RbSm2CuS4 in Cmcm, no. 63 by PBEsol, harmonic => mean force constant of Rb (PBEsol) 39 N/m